DFT-r2SCAN run on Ti5Co2Pd13 in C2/m, (001) surface finished: vacuum work function = 4.8 eV
DFT-r2SCAN run on (20-21) hexagonal ZrN surface in P6₃/mmc, No. 194 finished: vacuum work function = 3.8 eV [measured: ZrN (Fm-3m): work function = 3.9 eV]
DFT-r2SCAN run on (2 1 1) tetragonal ZnPa₂Si₂ surface in P4/mbm, No. 127 finished: vacuum work function = 3.6 eV
DFT-r2SCAN run on MnFeAl in P4/mmm, (103) surface finished: vacuum work function = 4.4 eV